Simulation summary

r²SCAN run on Cu2CdSiSeS3 (Cm) finished: 1D u_rms(Cu) at 298 K = 0.129 Å, 1D u_rms(Cd) at 298 K = 0.123 Å, 1D u_rms(Si) at 298 K = 0.085 Å, 1D u_rms(Se) at 298 K = 0.097 Å, 1D u_rms(S) at 298 K = 0.096 Å
r2SCAN+rVV10 run on Mg3In2Se6 (R3) finished: 1D u_rms(Mg) at 298 K = 0.130 Å, 1D u_rms(In) at 298 K = 0.124 Å, 1D u_rms(Se) at 298 K = 0.123 Å
r2SCAN+rVV10 run on AgZnTe2 (I-42d) finished: 1D u_rms(Ag) at 298 K = 0.168 Å, 1D u_rms(Zn) at 298 K = 0.168 Å, 1D u_rms(Te) at 298 K = 0.152 Å
r2SCAN+rVV10 run on MgHg2Te3 (Cmc2_1) finished: 1D u_rms(Mg) at 298 K = 0.155 Å, 1D u_rms(Hg) at 298 K = 0.203 Å, 1D u_rms(Te) at 298 K = 0.149 Å
r2SCAN+rVV10 run on Ba2InGaS5 (Cmc2_1) finished: 1D u_rms(Ba) at 298 K = 0.107 Å, 1D u_rms(In) at 298 K = 0.112 Å, 1D u_rms(Ga) at 298 K = 0.107 Å, 1D u_rms(S) at 298 K = 0.112 Å
r²SCAN run on SrPdWO6 (P312) finished: 1D u_rms(Sr) at 298 K = 0.093 Å, 1D u_rms(Pd) at 298 K = 0.069 Å, 1D u_rms(W) at 298 K = 0.073 Å, 1D u_rms(O) at 298 K = 0.094 Å
r²SCAN run on SrRh2(P2O7)2 (P-1) finished: 1D u_rms(Sr) at 298 K = 0.111 Å, 1D u_rms(Rh) at 298 K = 0.058 Å, 1D u_rms(P) at 298 K = 0.066 Å, 1D u_rms(O) at 298 K = 0.091 Å
r²SCAN run on Cu4In3AlSe8 (P1) finished: 1D u_rms(Cu) at 298 K = 0.137 Å, 1D u_rms(In) at 298 K = 0.111 Å, 1D u_rms(Al) at 298 K = 0.101 Å, 1D u_rms(Se) at 298 K = 0.103 Å
r²SCAN run on SrAg2TiS4 (I222) finished: 1D u_rms(Ag) at 298 K = 0.176 Å, 1D u_rms(Sr) at 298 K = 0.140 Å, 1D u_rms(Ti) at 298 K = 0.112 Å, 1D u_rms(S) at 298 K = 0.133 Å
r2SCAN+rVV10 run on Nd2(C3H2O6)3·6H2O (R32) finished: 1D u_rms(Nd) at 298 K = 0.090 Å, 1D u_rms(H) at 298 K = 0.186 Å, 1D u_rms(C) at 298 K = 0.107 Å, 1D u_rms(O) at 298 K = 0.150 Å
r²SCAN run on double perovskite LiNd2IrO6 finished: 1D u_rms(Li) at 298 K = 0.119 Å, 1D u_rms(Nd) at 298 K = 0.075 Å, 1D u_rms(Ir) at 298 K = 0.059 Å, 1D u_rms(O) at 298 K = 0.083 Å
r2SCAN+rVV10 run on AgCuPSe4 (I-4) finished: 1D u_rms(Ag) at 298 K = 0.191 Å, 1D u_rms(Cu) at 298 K = 0.150 Å, 1D u_rms(P) at 298 K = 0.126 Å, 1D u_rms(Se) at 298 K = 0.149 Å